Q: What does r²SCAN+rVV10 give for Bi₅Ta₃O₁₅ (bismuth tantalum oxide) (space group #30)?
A: The magnetic moment is 0.00 μB per atom.

Task: estimate the r²SCAN+rVV10 result for AsPrTe (space group #62).
Answer: energy of the cheapest swap of two unlike atoms 1.08 eV

Task: estimate the r²SCAN+rVV10 result for SrCaSi (strontium calcium silicide) (space group #62).
Answer: density 2.88 g/cm³, energy above competing phases -20 meV/atom and cohesive energy 3.56 eV/atom

Task: estimate the DFT-r2SCAN result for NiO₃Si (space group #15).
Answer: bulk modulus 124 GPa

Task: estimate the DFT-r2SCAN result for the (110) surface of wurtzite-derived Mg2SbN3 (space group Cmc21).
Answer: surface energy 1.75 J/m²

Q: What does DFT-r2SCAN give for intermetallic Cs₃Ag₃Bi₂ (space group #166)?
A: The density is 6.06 g/cm³, the energy above competing phases is 1 meV/atom and the cohesive energy is 2.25 eV/atom.

Q: What does DFT-HSE06 give for Ag₂₄MnO₃₂Sb₇ (space group #5)?
A: The theoretical band gap is 0.67 eV.

Q: What does r²SCAN+U give for the (02-1) surface of Ba8Ca8CrMo7F56 (space group P1) (remark: perhaps lowered by a distortion)?
A: The surface energy is 0.52 J/m².